Calculated properties

Crystal	Space group	Theory	Remark	Absorption threshold for vertical transitions at α = 1 μm⁻¹ [eV]	Computed absorption onset relative to the band gap [eV]	Absorption threshold for vertical transitions at α = 10 μm⁻¹ [eV]	Coefficient of direct absorption for 589 nm light [per μm]	Ideal solar conversion efficiency of a 0.5 micron thick PV cell without phonon-assisted absorption [%]
FeBrCl	Cmc2₁	r2SCAN+U+rVV10 shifted to the HSE06 gap	-	3.19	0.15	4.25	0.00	2.4
Na₆Ge₂S₇	C2/c	r2SCAN shifted to the HSE06 gap	-	3.81	0.14	4.14	0.00	0.4
Cs₃MgCd₂Cl₉	P-3m1	r2SCAN+rVV10 shifted to the HSE06 gap	-	4.30	0.30	6.53	0.00	0.0
C8H4ClN2OTl	P21/c	r2SCAN+rVV10 shifted to the HSE06 gap	-	3.58	0.03	3.69	0.00	1.0
K2MgZn2Se4	C2/m	r2SCAN+rVV10 shifted to the HSE06 gap	-	3.11	0.16	4.22	0.00	3.3
SmZrF₇	P2₁/c	r2SCAN shifted to the HSE06 gap	4f levels left out	8.74	0.11	8.91	0.00	0.0
Ca₅FeO₆	C2/m	r2SCAN+U shifted to the HSE06 gap	-	4.53	1.11	5.20	0.00	0.0
Fr₃CaMn₂F₉	P-3m1	r2SCAN+U shifted to the HSE06 gap	-	6.91	0.97	7.74	0.00	0.0
Nb₂Te₄O₁₃	P-1	r2SCAN shifted to the HSE06 gap	-	4.03	0.17	4.46	0.00	0.0
BiMgS2Br	C2/m	r2SCAN shifted to the HSE06 gap	-	3.16	0.14	3.52	0.00	2.9
KBe₂AlF₈	R-3m	r2SCAN shifted to the HSE06 gap	-	9.16	0.17	10.80	0.00	0.0
BaCa2Ti2O7	I4/mmm	r2SCAN shifted to the HSE06 gap	-	4.14	0.89	4.41	0.00	0.4
CsK(H₆TeO₆)(SO₄)	P2₁/c	r2SCAN shifted to the HSE06 gap	-	5.88	0.32	7.13	0.00	0.0
KSr₂PuO₅	Immm	r2SCAN shifted to the HSE06 gap	-	3.31	0.46	5.25	0.00	1.4
RbTl₂CdF₅	Immm	r2SCAN shifted to the HSE06 gap	-	4.70	0.23	4.98	0.00	0.0
CsNaFe₉(PO₄)₆F₂	P-1	r2SCAN+U shifted to the HSE06 gap	-	4.24	0.79	6.03	0.00	0.2
CoSc₂TiO₆	R3	r2SCAN+U shifted to the HSE06 gap	-	4.03	0.01	4.34	0.00	0.0
NaHF2	R-3m	r2SCAN shifted to the HSE06 gap	-	9.26	0.04	9.87	0.00	0.0
NaYGe2O6	C2/c	r2SCAN shifted to the HSE06 gap	-	5.71	0.28	6.39	0.00	0.0
YAcUO₆	P-31c	r2SCAN shifted to the HSE06 gap	-	4.27	0.25	4.96	0.00	0.0
C12H10N2S2Sn	P-1	r2SCAN+rVV10 shifted to the HSE06 gap	-	2.81	0.07	2.92	0.00	6.5
ScPaGeO6	P-31c	r2SCAN shifted to the HSE06 gap	-	4.79	0.08	5.42	0.00	0.0
C9H13N3O5	P21	r2SCAN+rVV10 shifted to the HSE06 gap	-	5.69	0.00	6.09	0.00	0.0
RbBaMoF₆	P-31c	r2SCAN+U shifted to the HSE06 gap	-	5.94	1.87	8.22	0.00	0.0